Calculated properties

HSE predicts that LiSc2TaO6 (R3) ((0001) in-plane biaxial strain of +0.75%) (remark: without LO-TO splitting) has a highest-frequency Γ mode without LO–TO splitting of 756 cm⁻¹.